{"formula": "ScLuTe", "sg": "P4/nmm", "xc": "DFT (LDA)", "formation energy [eV/atom]": -0.9}